At the DFT (PBE) level, rhombohedral Al2AsBi [R3m, #160] (constrained to the Al2SbBi lattice) (remark: doubtful) shows a density of states within about 0.2 eV of the Fermi energy of 0.046 states/eV per atom.